DFT results

At the PET-MAD-S 1.6 (machine-learned potential) level, Ta3Ge4Si2 (space group C222, No. 21) shows an average volume per atom of 15.4 A^3/atom.

At the PET-OMat-S+D3(BJ) (machine-learned potential) level, the zirconium selenide ZrSe2 (space group R-3m, No. 166) (+1.5% equibiaxial strain in (0001)) shows an average volume per atom of 25.6 A^3/atom.